Computed values

Within PBEsol, Zr3CN [R3c] (+3% biaxial strain in the (0001) plane, other dimensions held) is found to have a density of states within about 0.2 eV of the Fermi energy of 0.783 states/eV per atom, a strain energy per atom of 35.96 meV/atom and a direction-averaged in-plane stress σ$_{ip}$ (positive for tension) of 12.55 GPa.
Within LDA, ZrCrN$_2$ [R$\bar{3}$m] is found to have a density of states within about 0.2 eV of the Fermi energy of 0.247 states/eV per atom, a Fermi-surface average of v$_F$ of 5.222 10⁵ m/s, a spin polarisation near the Fermi level of -66.78 % and a largest local magnetic moment (spin contribution) of 1.996 μ_B.
Within PBE, WIn$_2$B$_2$ [Imm2] is found to have a density of states within about 0.2 eV of the Fermi energy of 0.327 states/eV per atom.
BaZrGe$_2$ [Pmn2$_1$] (uniaxially strained by -1% along [010]) was studied in LDA, where its density of states within about 0.2 eV of the Fermi energy equals 0.618 states/eV per atom, its strain energy per atom equals 0.812 meV/atom and its uniaxial normal stress (compression negative) equals -0.983 GPa.
Within PBE, Ta [Im-3m] is found to have a density of states within about 0.2 eV of the Fermi energy of 1.353 states/eV per atom and a Fermi-surface average of v$_F$ of 5.852 10⁵ m/s.
NiSi [Pmmn] (biaxially strained by +0.75% in the (001) plane) was studied in PBEsol, where its density of states within about 0.2 eV of the Fermi energy equals 0.293 states/eV per atom and its Fermi-surface average of v$_F$ equals 5.713 10⁵ m/s.
Within rev-vdW-DF2, CaZnGeAs2 [P-6m2] is found to have a density of states within about 0.2 eV of the Fermi energy of 0.107 states/eV per atom.
ScYN2 [P4/mmm] (on the lattice of ScInN2) was studied in PW91 (remark: doubtful), where its density of states within about 0.2 eV of the Fermi energy equals 0.027 states/eV per atom.
Within PBE+SOC, rock-salt NbC [Fm-3m] (+0.8% biaxial strain in the (001) plane) is found to have a density of states within about 0.2 eV of the Fermi energy of 0.375 states/eV per atom and a Fermi-surface average of v$_F$ of 7.880 10⁵ m/s.
Within PBEsol, Sn$_4$PbGe$_3$ [Pm] ([010], [001] shear strain component = +2.25%) is found to have a density of states within about 0.2 eV of the Fermi energy of 0.112 states/eV per atom, a strain energy per atom of 0.807 meV/atom and a shear stress of 0.371 GPa.
Within revPBE, LiCuPbN$_2$ [P$\bar{4}$m2] (at a pressure of 4 GPa) (remark: doubtful) is found to have a density of states within about 0.2 eV of the Fermi energy of 0.135 states/eV per atom.
Within PBE, a sheet of MoReS$_2$Se$_2$ (ε$_{biax}$ = -0.8% in plane) is found to have a density of states within about 0.2 eV of the Fermi energy of 0.487 states/eV per atom, a strain energy per atom of 1.255 meV/atom and a mean normal membrane stress (tension positive) of -0.861 N/m.
Within PBE, TaZrTi$_2$Si$_4$ [Pmmm] is found to have a density of states within about 0.2 eV of the Fermi energy of 0.565 states/eV per atom.
Within r2SCAN, CoP [Fm$\bar{3}$m] is found to have a density of states within about 0.2 eV of the Fermi energy of 0.764 states/eV per atom, a Fermi-surface average of v$_F$ of 5.040 10⁵ m/s and an energy per atom referenced to the Pnma structure of 558.4 meV/atom.
TaMoW$_2$ [P2/m] was studied in r2SCAN+SOC, where its density of states within about 0.2 eV of the Fermi energy equals 0.344 states/eV per atom and its Fermi-surface average of v$_F$ equals 7.479 10⁵ m/s.
Within AM05, simple cubic As (remark: doubtful) is found to have a density of states within about 0.2 eV of the Fermi energy of 0.399 states/eV per atom.
Ti$_2$MoNbRu$_4$ [Pmmm] (biaxially strained by -2.4% in the (100) plane) was studied in WC, where its density of states within about 0.2 eV of the Fermi energy equals 0.856 states/eV per atom.
Within r2SCAN, Ag$_2$CoAl [P4/mmm] (remark: doubtful) is found to have a density of states within about 0.2 eV of the Fermi energy of 0.555 states/eV per atom.
orthorhombic PdGe was studied in TPSS, where its density of states within about 0.2 eV of the Fermi energy equals 0.287 states/eV per atom.
Within PBE+U, MnZnO$_2$ [P3m1] (biaxially strained by +3% in the (0001) plane) is found to have a density of states within about 0.2 eV of the Fermi energy of 0.035 states/eV per atom, a spin polarisation near the Fermi level of 75.12 % and a largest local magnetic moment (spin contribution) of 4.482 μ_B.
B2NP [P-3m1] was studied in PW91, where its density of states within about 0.2 eV of the Fermi energy equals 0.097 states/eV per atom.
Cd$_4$S$_2$SeTe [Pmm2] was studied in rev-vdW-DF2, where its density of states within about 0.2 eV of the Fermi energy equals 0.162 states/eV per atom.
Ge$_3$Si$_2$C$_3$ [Pm] (biaxially strained by +0.8% in the (100) plane) was studied in PBEsol, where its density of states within about 0.2 eV of the Fermi energy equals 0.060 states/eV per atom, its strain energy per atom equals 1.098 meV/atom and its direction-averaged in-plane stress σ$_{ip}$ (positive for tension) equals 1.867 GPa.
Ca2HfNbO6 [P4/mmm] was studied in LAK, where its density of states within about 0.2 eV of the Fermi energy equals 0.240 states/eV per atom.